First-principles data

crystal; space group; case; method; remark; result; measured
interstitial Li solute atom in hydrogen-containing amorphous silicon nitride (SiN:H, 20% H); -; charge +1, mean over cells; PBEsol on r2SCAN geometries; "not checked against measurements; the glass is a bond-switching model"; barrier for 10 Å migration out of its deepest site 1.09 eV; -
amorphous InGaZnO4 of low density (5.24 g/cm³); -; "Ga atom (bonded to 4 O; 3.87 Å from the defect) at an O vacancy holding one H (charge +1; as H on metal; the missing O was bonded to 2 Ga and 1 Zn; nearest metals Ga at 1.8 Å, Ga at 2.1 Å, Zn at 2.7 Å, In at 3.6 Å and In at 3.9 Å)"; LAK on r2SCAN geometries; "such values missed their lab check; a learned potential made the glass; the sign means little, as η is near 1"; ⁷¹Ga quadrupolar coupling constant C_Q 16.8 MHz; -
amorphous AlOF; -; reaction Al* + F* + HNMe2(g) → Al(NMe2)* + HF(g) at a top Al atom (originally bonded to 4 F and 2 O), in a rebuilt form of the surface, 1.39 nm² cell; rev-vdW-DF2//r2SCAN+rVV10; "not checked against measurements; one site of one small amorphous model"; reaction energy for uptake of the ligand 0.75 eV; -
gaseous WF5(NEt2); -; name: (diethylamido)pentafluorotungsten; ωB97X-D3(BJ); -; ZPVE 4.159 eV; -
H-terminated Si(100)-(2×1) (one H per dimer atom); -; "band of the Si-C stretch of CH2 bonded to C and Si (mixed with the skeletal bend at Si bonded to C, two Cl and Si; one mode per cell) at the reacting site after the step Si-H* + Si(nPr)Cl3 → Si-Si(nPr)Cl2* + HCl, 1.2 nm² cell"; rev-vdW-DF2; the product may have lower forms; band position (harmonic approximation) 718 1/cm; -
gas-phase dissociative ionization e⁻ + ZnEt(nPr) → ZnEt⁺ + nPr + 2 e⁻; -; -; B2GP-PLYP-D3(BJ)//ωB97X-D3(BJ); not checked against measurements; thermodynamic threshold (T = 0 K) 9.72 eV; -
amorphous indium zinc oxide with an atomic In:Zn ratio of 1:2; -; "Zn atom (bonded to 4 O; 3.43 Å from the defect) at interstitial H (charge -1; as H on metal; nearest metals Zn at 1.6 Å, Zn at 1.8 Å, Zn at 2.3 Å, Zn at 3.1 Å and In at 3.3 Å)"; HSE06 on r2SCAN geometries; "such values missed their lab check; a learned potential made the glass; usually not the lowest form at this charge; includes a lasting rearrangement of the glass"; ⁶⁷Zn quadrupolar coupling constant C_Q 12.4 MHz; -
elemental ruthenium; P63/mmc; (10-10) surface plane, unreconstructed, terrace ending in a close pair of planes; RPBE on rescaled PBEsol geometries; not checked against measurements; E_vac − EF 4.60 eV; Ru (hcp, P63/mmc): work function = 5.14 eV (single crystal, (10-10) face)
uncovered (010) face of NiSi in the Pnma axis convention where b is the smallest lattice constant; -; etch step CHF3(g) → CHF2 (on 1 Si) + F (on 1 Si) (CHF3 breaking its C-F bond), 1.13 nm² cell; r2SCAN+rVV10; the surface is metastable, as it has a lower form; "zero-point correction to the adsorption energy before reaction 0.01 eV; zero-point correction to ΔEr, infinitely separated reactants to product -0.02 eV"; -
HCHO adsorbed on the Ni(111) surface; -; -; rev-vdW-DF2; -; "d(C_ads–Ni_surf), shortest 1.95 Å; d(O_ads–Ni_surf), shortest 1.97 Å; C–H bond length in the adsorbate 1.10 Å; C–O bond length in the adsorbate 1.38 Å"; -
intermediate in the aqueous cleavage of the Si-C bond of SiF3-CH3 (a cluster model of a low-k organosilicate) by acid hydrolysis with H3O⁺; -; "4 further explicit waters, etchant at 1 mol/L, associative path; at this point: adduct"; ωB97M-V/SMD//B3LYP-D4; -; "Wiberg bond order between the central Si and the leaving C 0.78; IAO charge on the central Si atom 1.92 e; net atomic charge of the leaving C from IAO population analysis -0.94 e; Wiberg bond index (WBI) for the new Si-O bond 0.65"; -
OH-terminated amorphous SiO2 (4.1 OH nm⁻²); -; "Zr atom (in C11H24N3Zr; bonded to 3 N and 5 C, and to O of the surface) of reacted ZrCp(NMe2)3 (turned into C11H24N3Zr (with H from the slab, on O)), coverage 0.69 per nm²"; r2SCAN ΔSCF on r2SCAN+rVV10 geometries; "not checked against measurements; one small patch, and a learned potential made the glass; the surface is metastable, as it has a lower form; other products may be lower; less sure for a transition metal in a compound"; "core-level Zr 3d5/2 binding-energy shift (relative to Zr bonded to 3 N and 5 C in gaseous ZrCp(NMe2)3) 0.49 eV; initial-state part of the Zr 3d5/2 shift (relative to Zr bonded to 3 N and 5 C in gaseous ZrCp(NMe2)3) 0.96 eV; final-state (screening) part of the Zr 3d5/2 shift (relative to Zr bonded to 3 N and 5 C in gaseous ZrCp(NMe2)3) -0.47 eV"; -
cyclo[C(CHCH)CCHCHCH](ads) + O(ads) → cyclo[C(CCH)CCHCHCH](ads) + OH(ads) on Ir(211); -; -; rev-vdW-DF2; this method missed its lab check; ΔE‡ from the separately adsorbed reactants 2.11 eV; -
CuAu-I ordered In0.5Ga0.5As; -; Ru_{Ga}, an ordered alloy, in its lowest form at each charge; DFT-r2SCAN; not checked against measurements; "relaxation volume ΔV_rel of the 0 charge state -3.9 Å^3; formation energy sensitivity to equibiaxial tensile strain in the (001) plane for the defect with charge 0, ∂E_form/∂ε -12 meV/%; formation energy change per unit tensile strain under uniaxial stress along [100] (tetragonal axes), lowest value over orientations, q = 0 -38 meV/%; maximum strain derivative of the defect formation energy over orientations, uniaxial tension along [100] of the tetragonal cell, charge state 0 26 meV/%"; -
gaseous AlMe2(OEt); -; name: ethoxodimethylaluminium; ωB97M-V//ωB97X-D3(BJ); not checked against measurements; "IE_v 9.71 eV; IP_ad 8.99 eV"; -
adsorbate-free monoclinic ZrO2(-111); -; recoil ejection of O from the surface, kick along the outward normal to the O atom, which has 3 O-Zr bonds to the surface and lies 0.45 Å below the highest atom, 1.33 nm² cell at 0 K, one trajectory after a recoil of 10.53 eV; r2SCAN molecular dynamics; -; "potential energy change at 56.19 fs 9.04 eV; potential energy change at 70.68 fs 9.19 eV"; -
amorphous Hf2Si2O5N2; -; reaction Si-N + NH3 → Si-NH2 + H-N of one molecule with one Si-N bond, at one 1.72 Å bond picked as typical, with the attacked Si bonded to 2 O and 2 N, and the leaving N to 3 Si at angles of 109° and 128° to the bond, in the product; r2SCAN+rVV10; "a learned potential made the glass; other bonds change too; the attacked bond doesn't fully break"; "Bader charge on the attacked Si atom 3.16 e; q_Bader(leaving N) -2.05 e; partial charge (Bader) on the molecule's N -1.54 e; net Bader charge on the transferring H 0.47 e"; -
single hydrogen atom at an oxygen vacancy site in amorphous In-Ga-Zn oxide, cation ratio In:Ga:Zn = 5:1:6; -; mean over 7 sites with 2 In + 2 Zn around the site; DFT-HSE06; "a learned potential made the glass; not checked against measurements; in r2SCAN it would probably ionise first at some sites"; minimum barrier for a single hop converting M–H to hydroxyl, q = +1 0.92 eV; -
the reaction 3 Rh(CH2CHCH2)(CO)2(g) + 4 SiH3N(CH3)2(g) → Rh3Si4(s) + 3 CH3CHCH2(g) + 4 HN(CH3)2(g) + 6 CO(g) + 5/2 H2(g); -; -; ωB97M(2) with measured sublimation enthalpies and rev-vdW-DF2's formation energy of the solid; the same calculation in ωB97M-V missed its lab check; ΔHr at 298 K -3.72 eV; -
polar orthorhombic (Pca21) Hf0.5Zr0.5O2 with Y on 6.25% of the cation sites and compensating vacancies on 1.56% of the O sites; -; (111) film at -1% biaxial strain, one quasi-random Hf15Zr15Y2O63 cell, uniform polarization reversal with oxygen crossing the cation planes, through Pbcm; r2SCAN+rVV10; "this method missed its lab check; real films switch at far lower fields"; "intrinsic Ec from the steepest slope of the path (forward) 16.8 MV/cm; Ec,int from the path's maximum slope, backward direction 15.5 MV/cm"; -
H_i defect in amorphous Ga-Zn oxide, cation ratio Ga:Zn = 2:1; -; charge +1, as a hydroxyl whose O is bonded to Ga at 1.85 Å, Ga at 2.09 Å, with the next O 1.62 Å from H; DFT-r2SCAN; "a learned potential made the glass; this method's wavenumbers just missed their lab check"; "O-H stretching vibration wavenumber without anharmonic correction 3237 1/cm; O–H bond distance 0.987 Å; net atomic charge of H from Bader analysis 0.62 e"; -
the reaction Mo(CO)6(g) + 2 SiH3CH3(g) → MoSi2(s) + 6 CO(g) + 2 H2(g) + 2 CH4(g); -; -; rev-vdW-DF2; this method missed its lab check, putting depositions too far uphill; "ΔEel for the reaction 2.78 eV; Gibbs free energy of reaction at 200 °C and 1 bar partial pressure of each gas -1.78 eV; Gibbs free energy of reaction at 300 °C and 1 bar partial pressure of each gas -2.66 eV; Gibbs free energy of reaction at 400 °C and 1 bar partial pressure of each gas -3.54 eV"; -
the Al adatom on fcc Al(210); -; ideal cut; r2SCAN + transition-state theory with r2SCAN vibrations; "this method missed its lab check; this ideal face wouldn't be stable in equilibrium"; log₁₀(D⊥ / cm² s⁻¹) of the defect at 300 °C, perpendicular to [001] -8.7; -
zincblende Si0.5Ge0.5; -; B_{i}, an ordered alloy, net spin 0 μB at charge +1 and 1 μB at charge 0, in a metastable form at charge 0; r2SCAN + one-dimensional multiphonon theory with HSE06 coupling; "one charge is never the lowest (negative U); the carrier changes its orbital on the way; other routes probably dominate; such values missed their lab check badly, and real capture can be far faster"; direct multiphonon-emission cross section for valence-band hole capture at 300 K, q = 0 1.5e-19 cm²; -
the second transition state in the aqueous cleavage of the Si-N bond of Si(NH2)3-NHSiF3 (a cluster model of silicon nitride) by water; -; "3 further explicit waters, in pure water, associative path; at this point: 2 H transfers"; B3LYP-D4/C-PCM; -; "Si-N bond distance (bond to the leaving group) 1.760 Å; abs(ν_imag) 633 1/cm"; -
P substitution for Ti at the (131) TB of C54 TiSi2; -; one solute atom per 0.73 nm², with a the shortest axis and c the longest; DFT-PBEsol; not checked against measurements; Δ(2γ_int) per solute atom in the Rice-Wang model, solute at its most stable site on either fracture surface (negative = embrittling) -1.87 eV; -
Al2O3 layer on the (110) surface of In0.5Ga0.5As; -; "Al atom (bonded to 4 O at 1.75 to 1.78 Å; 1.8 Å into the amorphous Al2O3 from the interface) in a stack"; HSE06 ΔSCF; "atoms' shifts narrowly missed their lab check; one small model of the interface; the alloy is an ordered stand-in; the frozen core made Al's shifts 12% off in test molecules"; Al 2p CLS vs. mean BE inside a-Al2O3 -0.04 eV; -
hydrogen-free a-SiOC containing 9 at.% carbon (Si42C10O64 cell); -; one Cl2 molecule, at one cell's lowest site, centred 3.33 Å from the nearest atom of the undisturbed glass, closest contact Cl to O 2.76 Å; r2SCAN on r2SCAN+rVV10 geometries; "not checked against measurements; the glass is a bond-switching model; for the intact gas, which may also react with the glass"; solution energy E_sol (gas-phase reference, negative = bound) -0.24 eV; -
C; Fd-3m; in tension along [110], other stresses relaxed; DFT-r2SCAN; -; "energy relative to the unstrained structure at 15% tensile strain 334.8 meV atom⁻¹; energy relative to the unstrained structure at 17.5% tensile strain 430.0 meV atom⁻¹"; -
anatase TiO2 co-doped with 2 Al on Ti and 2 Cl on O sites per 8 formula units; -; lowest arrangement found, stress-free, space group P-1, the ideal anatase cell's axes a ≤ b; PBEsol on r2SCAN+rVV10 geometries; this method missed its lab check; "high-frequency dielectric constant along a 5.05; optical dielectric constant along the b axis 5.19; c-axis electronic dielectric constant 4.41"; -
amorphous indium gallium oxide with an atomic In:Ga ratio of 1:5; -; "Ga atom (neighbours O at 1.90, 1.92, 1.94, 1.95 and 2.02 Å; H at 2.07 Å; nearest metal Ga at 2.90 Å; 2.07 Å from the defect) at interstitial H (charge 0; as H on metal; nearest metals Ga at 2.1 Å, Ga at 2.1 Å, Ga at 2.6 Å, Ga at 3.0 Å and Ga at 3.1 Å)"; DFT-r2SCAN; "a learned potential made the glass; this method's Ga and In couplings were 30 to 70% too small in two measured radicals; the isotropic part lacks core polarization; this form is never the stable one in HSE06"; "⁶⁹Ga Fermi-contact hyperfine constant -131 MHz; ⁶⁹Ga hyperfine tensor eigenvalue closest to zero -116 MHz; principal ⁶⁹Ga hyperfine coupling constant of intermediate magnitude -137 MHz; gallium-69 principal hyperfine parameter A of largest magnitude -140 MHz"; -
amorphous In-Ga-Zn-O (In:Ga:Zn = 4:2:3); -; "Zn atom (bonded to 4 O; 2.54 Å from the defect) at an O vacancy holding two H (charge +2; as one H on metal and a hydroxyl; the missing O was bonded to 2 In and 2 Ga; nearest metals Ga at 1.8 Å, Ga at 2.2 Å, In at 2.4 Å, In at 2.5 Å and Zn at 3.5 Å)"; DFT-r2SCAN; "such values missed their lab check; a learned potential made the glass"; "⁶⁷Zn quadrupolar coupling constant C_Q -19.5 MHz; ηQ 0.38"; -